RhNiCuZn (110) surface in F-43m, no. 216, thickness t = 6.1 Å; DFT-HSE06 (remark: doubtful: it includes the strain energy of another functional's geometry); surface energy: 1.14 J/m2
IrSn4 (100) surface in P4/nbm, no. 125, thickness t = 9.5 Å; HSEsol (remark: doubtful: it includes the strain energy of another functional's geometry); surface energy: 1.20 J/m2
In2VO5 (001) surface in Cmcm, no. 63, thickness t = 10.3 Å; r2SCAN+D3(BJ)-ATM; surface energy: 0.77 J/m2
TlCdBr3 (010) surface in Pnma, no. 62, thickness t = 8.2 Å; PET-OMAD-S (machine-learned potential) (remark: doubtful: a label or description may not fit the structure that was computed); surface energy: 0.18 J/m2
TaIrSi (001) surface in Pnma, no. 62, thickness t = 7.3 Å; PET-MAD-S 1.6 (machine-learned potential); surface energy: 2.93 J/m2
GdFe2B2 (100) surface in I4/mmm, no. 139, thickness t = 5.4 Å; DFT-HSE06 (remark: doubtful: it includes the strain energy of another functional's geometry); surface energy: 2.06 J/m2
Rh2CoAl (110) surface in Fm-3m, no. 225, thickness t = 6.3 Å; DFT-r2SCAN; surface energy: 1.96 J/m2
Y4Ge2N in I4/mmm, (001) surface, 22.6 Å film; SevenNet-0 (machine-learned potential); surface energy: 0.56 J/m2
In3Al2P4As in Imm2, (100) surface, 8.1 Å film; DFT-r2SCAN; surface energy: 0.78 J/m2
Y5Bi4Se (110) surface in I4/m, no. 87, thickness t = 6.9 Å; DFT-r2SCAN; surface energy: 0.85 J/m2
BaSc2S3 in P-3m1, (11-20) surface, 9.5 Å film; r2SCAN+SOC; surface energy: 0.82 J/m2
ScAu3 in Pmmn, (001) surface, 10.0 Å film; LDA (VWN) (remark: doubtful: it includes the strain energy of another functional's geometry); surface energy: 1.39 J/m2
Ag5Al6 (001) surface in C2/m, no. 12, thickness t = 13.3 Å; DFT-r2SCAN; surface energy: 1.19 J/m2
BaRu2Ge2 (010) surface in Fddd, no. 70, thickness t = 15.7 Å; r2SCAN+SOC (remark: doubtful: it includes the strain energy of another functional's geometry); surface energy: 1.57 J/m2
calcium peroxide (CaO2) in C2/c, no. 15, (010) face, thickness t = 5.3 Å; WC; surface energy: 1.52 J/m2
Li2AcBS4 in I-42m, (100) surface, 6.3 Å film; DFT-HSE06; surface energy: 0.68 J/m2